Simulation summary

transition state of the gas-phase protolysis Ti(NH2)CpCl2 + NH3 → Ti(NH2)2CpCl + HCl, singlet path, step 2 of 2 by ωB97X-D3(BJ) => magnitude of the imaginary frequency 283 cm-1, total Hirshfeld charge on the first reactant's atoms 0.00 e